DFT results

orthorhombic Sc6ZnS4 (Cmcm, No. 63) | r2SCAN meta-GGA | mean Bader effective charge Q_B of Zn -2.11 e | mean Bader effective charge Q_B of Sc 1.46 e | mean Bader effective charge Q_B of S -1.66 e
orthorhombic Ga3ZnY4 (Imm2, No. 44) | r2SCAN meta-GGA | ρλ product along the least favorable axis 69.2 ×10⁻¹⁶ Ω m² | transport spin polarisation 7 %
cubic HgFrF3 (Pm-3m, No. 221) | r2SCAN shifted to the HSE06 gap | static refractive index n(0) 1.72 | high-frequency dielectric constant ε_∞ 2.94 | index of refraction at 589 nm 1.75 | threshold energy for direct absorption of 1 per micrometer 4.42 eV | calculated absorption onset relative to the band gap 2.06 eV | threshold energy for direct absorption of 10 per micrometer 5.24 eV
trigonal IrCrGdO6 (P-31c, No. 163) | r2SCAN+U shifted to the HSE06 gap | static refractive index n(0) 2.96 | high-frequency dielectric constant ε_∞ 8.78 | index of refraction at 589 nm 1.85 | long-wavelength Δn 0.163 | birefringence (λ = 589 nm) 0.221 | threshold energy for direct absorption of 1 per micrometer 1.30 eV
monoclinic Cu4Co2La3 (C2/m, No. 12) | r2SCAN meta-GGA | mean Bader atomic volume of lanthanum 22.8 Å3 | mean Bader atomic volume of cobalt 19.6 Å3 | mean Bader atomic volume of copper 19.2 Å3
CsLiTeBr6 (P312) | HSE06 hybrid DFT | calculated E_g 3.3 eV
tetragonal AlAu4Ca2Si3 (P-4m2, No. 115) | r2SCAN meta-GGA | formation energy from the elements -0.6 eV per atom
orthorhombic Pd3NiSb2 (Cmc21, No. 36) | r2SCAN meta-GGA | nearest-neighbour Ni–Sb distance 2.53 angstrom | nearest-neighbour Pd–Sb distance 2.60 angstrom